Computed values

| formula | case | theory | remark | quadrupole coupling C_Q of ¹⁷O [MHz] |
|---|---|---|---|---|
| low-density amorphous InGaZnO<sub>4</sub> (5.53 g/cm³) | O atom (bonded to 1 In, 1 Ga and 1 Zn at 1.82 to 2.15 Å), pristine structure from quench run 1 | HSE06 on r2SCAN geometries | such values missed their lab check; a learned potential made the glass | 5.33 |